Simulation summary

We ran r2SCAN on Sr₄Cu₃In [Pmm2] and found that its shear modulus is 12.7 GPa, its Young's modulus is 33.2 GPa, its Poisson ratio is 0.30, its density is 4.48 g/cm³, its hydrostatic bulk modulus is 27.6 GPa and its universal anisotropy index is 1.5. We ran r2SCAN on Sm3Co11B4 [P6/mmm] and found that its mean Bader basin volume (Sm) is 16.1 Å³, its mean Bader basin volume (Co) is 12.2 Å³ and its mean Bader basin volume (B) is 8.4 Å³. When Zr2Pt9Sb [P4/mmm] is calculated with r2SCAN, the volume is 16 Å³/atom. We ran r2SCAN on CaAu₃Ga₄ [P4/mmm] and found that its absorption of a small sphere in water (400 to 700 nm) is 17 μm²/μm³ and its absorption of a small sphere in water (700 to 1350 nm) is 3.3 μm²/μm³. When VPO₄·H₂O [C2/c] is calculated with r2SCAN+U, the site moments (V) is 1.53 μB. When Li₃Ce₂USe₆ [C2/m] is calculated with HSE06, the calculated least direct gap is 1.01 eV. When BaSrPdAg [F-43m] is calculated with r2SCAN, the mean Bader basin volume (Ba) is 27.4 Å³, the mean Bader basin volume (Sr) is 21.1 Å³, the mean Bader basin volume (Pd) is 35.8 Å³ and the mean Bader basin volume (Ag) is 33.4 Å³. When GdTa₃O₉ [P-1] is calculated with r2SCAN, the sizes of spin moments (with spin-orbit coupling, Gd) is 6.84 μB. When SrGa₃Cr₉O₁₉ [P6₃/mmc] is calculated with r2SCAN+U shifted to the HSE06 gap, the refractive index at long wavelengths is 2.10, the electronic permittivity is 4.40, the refractive index at 589 nm is 2.15, the birefringence at long wavelengths is 0.044, the birefringence at 589 nm is 0.047 and the Abbe number is 29. When TlGdZnS₃ [Cmcm] is calculated with r2SCAN+rVV10, the net moment is 0.0 μB/atom. When SrCmI₄ [C2/c] is calculated with r2SCAN+rVV10, the nearest neighbours (Cm–I) is 3.23 Å and the nearest neighbours (Sr–I) is 3.31 Å. When Rh₂GeSb [Pmn2₁] is calculated with r2SCAN, the mean Bader basin volume (Rh) is 17.2 Å³, the mean Bader basin volume (Ge) is 14.9 Å³ and the mean Bader basin volume (Sb) is 18.4 Å³. We ran r2SCAN on YAl₃Ge₃ [R-3] and found that its electrons per atom (filled shells, Y 4d) is 1.9, its band centre from the Fermi level (filled shells, Y 4d) is -3.10 eV, its electrons per atom (filled shells, Al 3p) is 1.8, its band centre from the Fermi level (filled shells, Al 3p) is -4.77 eV, its electrons per atom (filled shells, Ge 4s) is 1.3 and its band centre from the Fermi level (filled shells, Ge 4s) is -8.88 eV. We ran r2SCAN on Mg₂GaAl₉ [P4/mmm] and found that its mean Bader charge (Mg) is 1.55 e, its mean Bader charge (Ga) is -0.75 e and its mean Bader charge (Al) is -0.26 e. When TiTeSe [C2/m] is calculated with r2SCAN+rVV10, the wavelength (dip in reflectance) is 540 nm and the reflectance (dip in reflectance) is 31 %. We ran r2SCAN+U on CsMn₂F₆ [Imma] and found that its net moment is 1.0 μB/atom. When Sr(NH₂)₂ [P2₁/c] is calculated with r2SCAN, the elastic constant (C46) is 14.3 GPa. We ran r2SCAN+rVV10 shifted to the HSE06 gap on C₁₀H₇ClN₄ [P-1] and found that its refractive index at long wavelengths is 1.92, its electronic permittivity is 3.70, its refractive index at 589 nm is 2.02, its birefringence at long wavelengths is 0.688, its birefringence at 589 nm is 0.809 and its Abbe number is 12. We ran r2SCAN on La₂Ni₃CuGa₄ [P-4m2] and found that its mean Bader charge (La) is 1.52 e, its mean Bader charge (Ni) is -0.65 e, its mean Bader charge (Cu) is -0.41 e and its mean Bader charge (Ga) is -0.17 e. When SrAu2SiS4 [I222] is calculated with r2SCAN+rVV10 shifted to the HSE06 gap, the calculated onset above band gap is 1.18 eV, the onset of direct absorption at 10 per μm is 3.28 eV, the direct absorption at 589 nm is 0.00 per μm and the efficiency of an ideal solar cell 0.5 μm thick by direct absorption is 6.2 %. When Ta4RhC2 [Cmcm] is calculated with r2SCAN, the plasma frequency is 3.43 eV, the rms Fermi velocity is 3.71 ×10⁵ m/s, the resistivity times mean free path is 16.7 ×10⁻¹⁶ Ω m², the lowest plasma frequency is 2.71 eV, the highest plasma frequency is 4.39 eV and the resistivity times mean free path along best axis is 10.7 ×10⁻¹⁶ Ω m². When Mg₂Ir₃Ga₂ [R-3m] is calculated with r2SCAN, the energy of formation is -0.4 eV/atom. We ran r2SCAN on La2Ti2O5S2 [I4/mmm] and found that its field gradient Vzz (La) is 5.72 ×10²¹ V/m², its field gradient's asymmetry (La) is 0.00, its quadrupole coupling size (La) is 28.5 MHz, its highest NQR line (La) is 6.11 MHz, its field gradient Vzz (Ti) is 1.95 ×10²¹ V/m² and its field gradient's asymmetry (Ti) is 0.00. When HfAgIn₂ [P4/mmm] is calculated with r2SCAN, the mean Bader charge (Hf) is 0.79 e, the mean Bader charge (Ag) is -0.29 e and the mean Bader charge (In) is -0.25 e. When Fe₃NiB₂ [Fmm2] is calculated with r2SCAN, the shear modulus is 143 GPa, the Young's modulus is 359 GPa, the Poisson ratio is 0.26, the density is 7.62 g/cm³, the hydrostatic bulk modulus is 248 GPa and the universal anisotropy index is 0.07. We ran r2SCAN on Gd₂Sc₂Ge₂O [I4/mmm] and found that its colour CIELAB (L*) is 71, its colour CIELAB (a*) is 3, its colour CIELAB (b*) is 3 and its colour CIELAB (C*) is 4. We ran r2SCAN on ZrRhGe [Pnma] and found that its resistivity times mean free path along worst axis is 24.5 ×10⁻¹⁶ Ω m². We ran r2SCAN+rVV10 on the 99Ru Mössbauer effect in La₄RuN [C2/m] and found that its isomer shift against Ru metal (Ru) is 0.33 mm/s, its quadrupole coupling (Ru) is 0.74 mm/s, its field gradient Vzz (Ru) is 9.52 ×10²¹ V/m² and its field gradient's asymmetry (Ru) is 0.13. When ZnSnVF₆ [P-31c] is calculated with r2SCAN+U, the mean Bader basin volume (Zn) is 8.6 Å³, the mean Bader basin volume (Sn) is 20.1 Å³, the mean Bader basin volume (V) is 10.6 Å³ and the mean Bader basin volume (F) is 14.9 Å³. When Ta₅Tc₃ [P4/mmm] is calculated with r2SCAN, the electrons per atom (filled shells, Ta 5d) is 3.9, the band centre from the Fermi level (filled shells, Ta 5d) is -2.68 eV, the electrons per atom (filled shells, Tc 4d) is 6.2 and the band centre from the Fermi level (filled shells, Tc 4d) is -2.78 eV. We ran r2SCAN on NiPtGe2 [Pmc21] and found that its resistivity times mean free path along worst axis is 27.3 ×10⁻¹⁶ Ω m². We ran r2SCAN on double perovskite Sr₂YBiO₆ and found that its electrons per atom (filled shells, Y 4d) is 1.3, its band centre from the valence band top (filled shells, Y 4d) is -1.87 eV, its electrons per atom (filled shells, Bi 6s) is 1.0, its band centre from the valence band top (filled shells, Bi 6s) is -7.98 eV, its electrons per atom (filled shells, Bi 6p) is 1.1 and its band centre from the valence band top (filled shells, Bi 6p) is -3.36 eV.